At the r²SCAN level, Mg3Ag7Ga2 [I4/mmm] shows an average interband ε₂ between 800 and 2500 nm of 30.